| compound | symmetry | system | method | remark | result |
|---|---|---|---|---|---|
| Ti$_{3}$GeO$_{8}$ | No. 21 | H interstitial defect | r2SCAN with HSE06 band edges | further charges may be stable | transition level ε(+/0) measured from the VBM 3.70 eV; transition level ε(+/0) measured down from the CBM 0.26 eV |
| K$_{4}$GeP$_{4}$S$_{12}$ | No. 15 | (001) surface plane, outermost layer KS, subsurface 2 S | r2SCAN+rVV10 | - | mean of the two principal surface stresses (tension positive) 0.0 N/m |